Computed values

Calculations on Ba-substituted polar orthorhombic Hf$_{0.75}$Zr$_{0.25}$O$_2$ with Ba on 6.25% of cation sites and 3.12% of the O sites vacant to compensate it (stress-free, one quasi-random Hf23Zr7Ba2O62 cell) with r²SCAN+rVV10 yield a mean static permittivity (at fixed strain) of 22.3, a static permittivity along the long axis a (at fixed strain) of 20.4, a static permittivity along b (at fixed strain) of 22.4 and a static permittivity along the polar axis c (at fixed strain) of 24.2.